Calculated properties

r²SCAN gives the (102) surface of La2BC (space group P21/m) an E_surf of 0.58 J m⁻².